DFT results

formula & space group & system & functional & length of lattice vector a [Å] & cell length c [Å] & D$_{calc}$ [g/cm³] & ⟨d$_{NN}$⟩ [Å] & distance from selenium to the closest atom in its first coordination shell [Å] & maximum first-shell Se–neighbour separation r$_{max}$ [Å] \\
\hline
Te2Se & P63mc & at 3 GPa & r²SCAN+D3(BJ) & 3.997 & 12.15 & 6.604 & 2.880 & 2.830 & 2.830 \\